tetragonal La2Au3ZnGa4 (space group P-4m2, No. 115), neutral La antisite on the Au site (La_Au) (4-fold site), relative to the pure elements, supercell of 30 atoms by DFT-r2SCAN -> energy of formation 2.01 eV
trigonal Au4AgCu2Sn5 (space group P3m1, No. 156), neutral Au vacancy (V_Au) (site 2 of 4), relative to the pure elements, supercell of 36 atoms by MACE-MPA-0 (machine-learned potential) -> energy of formation 0.58 eV
trigonal In2Ga2PSb3 (space group P3m1, No. 156), neutral In antisite on the Sb site (In_Sb) (site 3 of 3), relative to the pure elements, supercell of 32 atoms by PET-OMAD-S+D3(BJ) (machine-learned potential) -> energy of formation 1.45 eV
trigonal Y3PdZn3Si2 (space group P31m, No. 157), neutral Y vacancy (V_Y), relative to the pure elements, supercell of 27 atoms by DFT (LDA) (remark: doubtful: it includes the strain energy of another functional's geometry) -> energy of formation 4.11 eV
TiW2NbSe8 (space group P-6m2), neutral Nb-on-W antisite, 36-atom cell, from the pure elements by optB88-vdW (remark: doubtful: it includes the strain energy of another functional's geometry) -> energy of formation -0.94 eV
tetragonal Rh2PdSi2 (space group P4/mbm, No. 127), neutral Si antisite on the Rh site (Si_Rh), relative to the pure elements, supercell of 30 atoms by DFT-HSE06 (remark: doubtful: it includes the strain energy of another functional's geometry) -> energy of formation 3.18 eV
tetragonal Ta2W2Ru (space group I4/mmm, No. 139), neutral Ru vacancy (V_Ru), relative to the pure elements, supercell of 25 atoms by DFT (LDA) (remark: doubtful: it includes the strain energy of another functional's geometry) -> energy of formation 2.76 eV
tetragonal La2Pd4AgSb3 (space group P-4m2, No. 115), neutral Sb vacancy (V_Sb) (4-fold site), relative to the pure elements, supercell of 30 atoms by DFT-HSE06 (remark: doubtful: it includes the strain energy of another functional's geometry) -> energy of formation 3.31 eV
tetragonal Pd2AuIn (space group P4/mmm, No. 123), neutral Au vacancy (V_Au), relative to the pure elements, supercell of 32 atoms by r2SCAN-L (remark: doubtful: it includes the strain energy of another functional's geometry) -> energy of formation 1.00 eV
trigonal YAgAl (space group P31m, No. 157), neutral native Al interstitial (Al_i), relative to the pure elements, supercell of 54 atoms by r2SCAN+D3(BJ)-ATM -> energy of formation 1.80 eV
cubic V15Al (space group Pm-3m, No. 221), neutral interstitial B (B_i), supercell size: 32 atoms, chemical potential limit: V-rich by DFT-HSE06 (remark: doubtful: it includes the strain energy of another functional's geometry) -> energy of formation -0.15 eV
CrRuFeGe (space group R3m), neutral Fe-on-Cr antisite, 32-atom cell, from the pure elements by DFT-PBEsol -> energy of formation 0.09 eV
monoclinic MgPb2SnTe4 (space group P2/m, No. 10), neutral interstitial Li (Li_i), relative to the pure elements, supercell of 32 atoms by PET-OMAD-S (machine-learned potential) -> energy of formation -0.67 eV
Sn5Ge4Si3 (space group Pm), neutral Ge vacancy (next to 2 Si and 2 Sn), 24-atom cell, from the pure elements by DFT-r2SCAN (remark: doubtful) -> energy of formation 1.47 eV
monoclinic Mn2Cl2BrI (space group Cm, No. 8), neutral Cl vacancy (V_Cl) (site 1 of 2), relative to the pure elements, supercell of 24 atoms by rVV10 (remark: doubtful: the cell, or its vacuum, may be too small for this result) -> energy of formation 3.68 eV
tetragonal CaNbPd6 (space group P4/mmm, No. 123), neutral Ca vacancy (V_Ca), relative to the pure elements, supercell of 32 atoms by PET-MAD-S 1.6 (machine-learned potential) -> energy of formation 3.01 eV
trigonal MgZn5S5Se (space group P3m1, No. 156), neutral Se antisite on the S site (Se_S) (site 5 of 5), relative to the pure elements, supercell of 48 atoms by optPBE-vdW -> energy of formation 0.45 eV
trigonal Ba3Hf2VO9 (space group P-3m1, No. 164), neutral native Hf interstitial (Hf_i), relative to the pure elements, supercell of 30 atoms by DFT-r2SCAN (remark: doubtful) -> energy of formation 5.01 eV
trigonal In2AlPSb2 (space group P3m1, No. 156), neutral Sb vacancy (V_Sb) (site 2 of 4), relative to the pure elements, supercell of 48 atoms by r2SCAN-L (remark: doubtful: it includes the strain energy of another functional's geometry) -> energy of formation 1.88 eV
rhombohedral Hf2Se3 (space group R-3, No. 148), neutral Hf vacancy (V_Hf) (site 1 of 3), supercell size: 30 atoms, chemical potential limit: Se-rich by DFT-r2SCAN -> energy of formation -3.29 eV
tetragonal Sr2Cu4SnGe3 (space group P-4m2, No. 115), neutral Cu antisite on the Sn site (Cu_Sn), relative to the pure elements, supercell of 40 atoms by DFT-r2SCAN -> energy of formation 0.55 eV
hexagonal Ti6FeIn2 (space group P-62m, No. 189), neutral native Ti interstitial (Ti_i), relative to the pure elements, supercell of 27 atoms by DFT (LDA) (remark: doubtful: it includes the strain energy of another functional's geometry) -> energy of formation 1.38 eV
trigonal Ba3ScTa2O9 (space group P-3m1, No. 164), neutral Ba antisite on the Ta site (Ba_Ta), relative to the pure elements, supercell of 30 atoms by DFT-r2SCAN -> energy of formation 5.55 eV
trigonal Sn5Ge3Si4 (space group P3m1, No. 156), neutral Ge antisite on the Si site (Ge_Si) (site 1 of 4), relative to the pure elements, supercell of 36 atoms by vdW-DF2 (remark: doubtful: it includes the strain energy of another functional's geometry) -> energy of formation 0.00 eV
tetragonal TaCu3Zn2 (space group P4/mmm, No. 123), neutral Zn antisite on the Cu site (Zn_Cu) (14-fold site), relative to the pure elements, supercell of 24 atoms by DFT-HSE06 (remark: doubtful: it includes the strain energy of another functional's geometry) -> energy of formation 0.20 eV
trigonal Mg3Cd3S2Se4 (space group P3m1, No. 156), neutral native Se interstitial (Se_i), relative to the pure elements, supercell of 36 atoms by rMS-RPBEl (remark: doubtful: it includes the strain energy of another functional's geometry) -> energy of formation 1.75 eV
monoclinic PdNi3GeSi3 (space group Pm, No. 6), neutral Pd vacancy (V_Pd), relative to the pure elements, supercell of 32 atoms by DFT-PBEsol -> energy of formation 2.00 eV
orthorhombic Pt2Pd5Al (space group Pbam, No. 55), neutral Pd vacancy (V_Pd) (site 3 of 3), relative to the pure elements, supercell of 32 atoms by r2SCAN+SOC (remark: doubtful: it includes the strain energy of another functional's geometry) -> energy of formation 1.31 eV
tetragonal YbZn11 (space group I41/amd, No. 141), neutral Yb antisite on the Zn site (Yb_Zn) (site 1 of 3), supercell size: 24 atoms, chemical potential limit: Yb-rich by r2SCAN+SOC (remark: doubtful: it includes the strain energy of another functional's geometry) -> energy of formation -0.10 eV
trigonal Ba3Ti2InO9 (space group P-3m1, No. 164), neutral native Ti interstitial (Ti_i), relative to the pure elements, supercell of 30 atoms by SevenNet-l3i5 (machine-learned potential) -> energy of formation -2.62 eV
tetragonal Ba2SrMg (space group P4mm, No. 99), neutral Ba vacancy (V_Ba) (13-fold site), relative to the pure elements, supercell of 32 atoms by r2SCAN+D3(BJ) (remark: doubtful: it includes the strain energy of another functional's geometry) -> energy of formation 1.54 eV
orthorhombic CuAlSnSe4 (space group Imma, No. 74), neutral Sn antisite on the Cu site (Sn_Cu), relative to the pure elements, supercell of 28 atoms by DFT-HSE06 (remark: doubtful: it includes the strain energy of another functional's geometry) -> energy of formation 2.21 eV